Simulation summary

PtCoO$_2$ (01$\bar{1}$2) (R$\bar{3}$m) on an AlInAs$_2$ (100) (P$\bar{4}$m2) [zincblende (110)] substrate | r2SCAN+rVV10 with HSE06 band edges (remark: this method failed a lab check: a barrier's change between two metals on one substrate) | φ$_{Bn}$ 0.43 eV | φ$_{Bp}$ 0.97 eV
Immm Nb3B4(001) on P4/nmm LaSF(001) | r2SCAN+rVV10 with HSE06 band edges (remark: this method failed a lab check: a barrier's change between two metals on one substrate) | φ$_{Bn}$ -0.15 eV | φ$_{Bp}$ 2.50 eV
Ta$_2$C/N-terminated diamond (111) metal-semiconductor junction | r2SCAN with HSE06 band edges (remark: this method failed its lab check) | φ$_{Bn}$ 3.45 eV | φ$_{Bp}$ 1.84 eV
Ca (111) (Fm$\bar{3}$m) on a MgSiAs$_2$ (110) (I$\bar{4}$2d) substrate | r2SCAN+rVV10 with HSE06 band edges (remark: this method failed a lab check: a barrier's change between two metals on one substrate) | φ$_{Bn}$ 0.10 eV | φ$_{Bp}$ 1.66 eV